Computed values

| compound | space group | method | remark | net magnetic moment μ [μB per atom] |
|---|---|---|---|---|
| ErSc3O6 | Ibca | DFT-r2SCAN | 4f moments left out | 0.00 |
| SnAg3 | No. 221 | DFT-r2SCAN | - | 0.00 |